r2SCAN meta-GGA run on ScZn2Ga2(100) surface (space group I4/mmm), slab thickness = 5.9 Å (remark: doubtful) finished: density of states N(E) averaged over approximately EF ± 0.2 eV = 0.804 states/eV per atom
optB88-vdW run on LaIr2Al2(100) surface (space group P4/nmm), slab thickness = 12.8 Å finished: density of states N(E) averaged over approximately EF ± 0.2 eV = 0.576 states/eV per atom
DFT (PBEsol) run on CaAu2AgAl2 (space group P-3m1), (11-20) surface, 6.6 Å film finished: density of states N(E) averaged over approximately EF ± 0.2 eV = 0.528 states/eV per atom
HISS run on Co3Ni2Ag(11-20) surface (space group P-6m2), slab thickness = 5.1 Å (remark: doubtful: the cells may be in different spin or electronic states, so their differences needn't come from the stated change) finished: density of states N(E) averaged over approximately EF ± 0.2 eV = 0.208 states/eV per atom, spin polarization around the Fermi energy = 8.95 %, max. atomic spin moment ms = 2.027 μB
vdW-DF2 run on Fe7Co2 (space group P-3m1) finished: density of states N(E) averaged over approximately EF ± 0.2 eV = 0.418 states/eV per atom, spin polarization around the Fermi energy = -15.93 %, max. atomic spin moment ms = 2.650 μB
DFT (PBEsol) run on Ti4Ta4W3(100) surface (space group C2/m), slab thickness = 14.4 Å finished: density of states N(E) averaged over approximately EF ± 0.2 eV = 1.306 states/eV per atom
HISS run on Y3Pd2Zn(10-10) surface (space group P-3m1), slab thickness = 12.8 Å finished: density of states N(E) averaged over approximately EF ± 0.2 eV = 0.513 states/eV per atom
vdW-DF3-opt2 run on IrRhAl4 (space group C2/m), (010) surface, 7.1 Å film finished: density of states N(E) averaged over approximately EF ± 0.2 eV = 0.391 states/eV per atom
rev-vdW-DF2 run on Sc2Pd2Sn (space group P4/mbm) finished: density of states N(E) averaged over approximately EF ± 0.2 eV = 0.535 states/eV per atom
r²SCAN+SOC run on L21 VRu2Ga(110) surface, slab thickness = 6.3 Å finished: density of states N(E) averaged over approximately EF ± 0.2 eV = 0.822 states/eV per atom
r2SCAN meta-GGA run on Hf2Zr3C2N3 (space group I4/mmm) finished: density of states N(E) averaged over approximately EF ± 0.2 eV = 0.238 states/eV per atom
HSE06 hybrid DFT run on Zr3Ti2N5(110) surface (space group I4/mmm), slab thickness = 8.9 Å finished: density of states N(E) averaged over approximately EF ± 0.2 eV = 0.301 states/eV per atom
r²SCAN+SOC run on Sc2HfGe2(100) surface (space group P4/mbm), slab thickness = 3.6 Å finished: density of states N(E) averaged over approximately EF ± 0.2 eV = 1.254 states/eV per atom
r2SCAN meta-GGA run on Nb2CN (space group P6_3/mmc) finished: density of states N(E) averaged over approximately EF ± 0.2 eV = 0.355 states/eV per atom
TASK run on CuNiO2(100) surface (space group C2/m), slab thickness = 9.7 Å finished: density of states N(E) averaged over approximately EF ± 0.2 eV = 0.284 states/eV per atom, spin polarization around the Fermi energy = -28.50 %, max. atomic spin moment ms = 1.663 μB
r²SCAN+D3(BJ)-ATM run on BaMoSbO6 (space group P312) finished: density of states N(E) averaged over approximately EF ± 0.2 eV = 0.290 states/eV per atom
DFT (PBEsol) run on Nb6WMo5(001) surface (space group Immm), slab thickness = 6.8 Å finished: density of states N(E) averaged over approximately EF ± 0.2 eV = 1.181 states/eV per atom
optB88-vdW run on HfPtNiIn, (110) slab, ~9 Å thick, outermost In replaced by Sn finished: density of states N(E) averaged over approximately EF ± 0.2 eV = 0.662 states/eV per atom
r2SCAN meta-GGA run on IrPtGe2(001) surface (space group P2_1/m), slab thickness = 18.6 Å finished: density of states N(E) averaged over approximately EF ± 0.2 eV = 0.282 states/eV per atom
DFT (PBEsol) run on Sc5Co2In4(100) surface (space group Pbam), slab thickness = 11.2 Å finished: density of states N(E) averaged over approximately EF ± 0.2 eV = 0.709 states/eV per atom
r2SCAN meta-GGA run on Ir2Ni3 (space group R-3m), (10-11) surface, 4.5 Å film finished: density of states N(E) averaged over approximately EF ± 0.2 eV = 1.236 states/eV per atom, spin polarization around the Fermi energy = -40.41 %, max. atomic spin moment ms = 1.026 μB
HISS run on NbZnGa (space group P4/nmm), (100) surface, 9.2 Å film finished: density of states N(E) averaged over approximately EF ± 0.2 eV = 0.435 states/eV per atom
HSE12 run on V3Mo3Al (space group P-1), (001) surface, 11.4 Å film finished: density of states N(E) averaged over approximately EF ± 0.2 eV = 0.576 states/eV per atom
r²SCAN+rVV10 run on MoCo5(10-10) surface (space group P-62m), slab thickness = 3.8 Å finished: density of states N(E) averaged over approximately EF ± 0.2 eV = 1.054 states/eV per atom, spin polarization around the Fermi energy = -24.46 %, max. atomic spin moment ms = 2.057 μB
optB88-vdW run on YSc2Cu, (110) slab, ~8 Å thick, indexed on the ordered crystal's axes, outermost Sc replaced by Hf finished: density of states N(E) averaged over approximately EF ± 0.2 eV = 1.468 states/eV per atom, spin polarization around the Fermi energy = -0.15 %, max. atomic spin moment ms = 0.026 μB
HSE06 hybrid DFT run on Pd(0001) surface (space group R-3m), slab thickness = 6.8 Å finished: density of states N(E) averaged over approximately EF ± 0.2 eV = 1.141 states/eV per atom
r2SCAN meta-GGA run on YScIrNi (space group F-43m) finished: density of states N(E) averaged over approximately EF ± 0.2 eV = 0.527 states/eV per atom, average Fermi velocity = 6.013 10⁵ m/s
DFT (PBEsol) run on Ba2ScO4(001) surface (space group I4/mmm), slab thickness = 19.8 Å finished: density of states N(E) averaged over approximately EF ± 0.2 eV = 1.146 states/eV per atom
PBEsol+SOC run on FeCoPt2(100) surface (space group I4/mmm), slab thickness = 3.8 Å finished: density of states N(E) averaged over approximately EF ± 0.2 eV = 1.071 states/eV per atom, max. atomic spin moment ms = 3.086 μB, largest magnitude of the atomic orbital moment μL = 0.097 μB
HSE06 hybrid DFT run on Ti3WNi2(110) surface (space group P4/mmm), slab thickness = 4.4 Å (remark: doubtful) finished: density of states N(E) averaged over approximately EF ± 0.2 eV = 0.825 states/eV per atom
DFT (PBEsol) run on TiBi2 (space group Fddd), (010) surface, 7.6 Å film finished: density of states N(E) averaged over approximately EF ± 0.2 eV = 0.835 states/eV per atom
r2SCAN meta-GGA run on CaMgCu(110) surface (space group P2_1/c), slab thickness = 8.3 Å finished: density of states N(E) averaged over approximately EF ± 0.2 eV = 0.559 states/eV per atom